Calculations on CsO8Ta3 (R-3c) with hybrid DFT (HSE06) yield a net magnetic moment of 0.00 μB per atom.